1. non-crystalline InGaZnO4 formed by cooling at 270 kelvin per picosecond, O atom (bonded to 2 In, 1 Ga and 1 Zn; 3.20 Å from the defect) at interstitial H (charge -1; as a hydroxyl; nearest metals Zn at 2.5 Å, In at 2.7 Å, Ga at 2.9 Å, In at 3.0 Å and In at 3.0 Å): HSE06 on r2SCAN geometries (remark: such values missed their lab check; a learned potential made the glass; it may ionize in a larger cell; metals trap two of the electrons, and in HSE06 such forms are almost never as stable as charge +1) electric quadrupole coupling constant C_Q of the O-17 nucleus -1.86 MHz